L12 Pt3In [Pm-3m] by DFT (PBE) → density of electronic states g(E) within roughly 0.2 eV on either side of the Fermi level 0.795 states/eV per atom, average v_F 3.707 10⁵ m/s, VRH shear modulus G 67.86 GPa, VRH Young's modulus 182.8 GPa, c11 262.9 GPa, c12 166.3 GPa
ZrHfN2 [P4/mmm, #123], [100] axis strained by +2%, remaining dimensions unchanged by PBEsol+SOC → density of electronic states g(E) within roughly 0.2 eV on either side of the Fermi level 0.316 states/eV per atom, average v_F 9.794 10⁵ m/s
NiSe [Fm-3m], at 3 GPa by DFT (PBE) → density of electronic states g(E) within roughly 0.2 eV on either side of the Fermi level 0.734 states/eV per atom, average v_F 6.983 10⁵ m/s, VRH shear modulus G 39.37 GPa, VRH Young's modulus 107.1 GPa, c11 251.7 GPa, c12 66.46 GPa
Hf3P2S3 [P-62m, #189], -3% (0001) biaxial strain by DFT (PBEsol) → density of electronic states g(E) within roughly 0.2 eV on either side of the Fermi level 0.178 states/eV per atom
NbMo3N4 [P-6m2] by DFT (PBEsol) → density of electronic states g(E) within roughly 0.2 eV on either side of the Fermi level 0.338 states/eV per atom, VRH shear modulus G 235.4 GPa, VRH Young's modulus 582.4 GPa, c11 630.2 GPa, c12 202.4 GPa, c13 223.0 GPa
TaMo3As4 [P-6m2] by DFT (PBEsol) → density of electronic states g(E) within roughly 0.2 eV on either side of the Fermi level 0.390 states/eV per atom
Ge4Si3C3 [R3m, #160] by rev-vdW-DF2 → density of electronic states g(E) within roughly 0.2 eV on either side of the Fermi level 0.234 states/eV per atom
CoAgSn2 [Pmn21] by DFT (r2SCAN) → density of electronic states g(E) within roughly 0.2 eV on either side of the Fermi level 0.511 states/eV per atom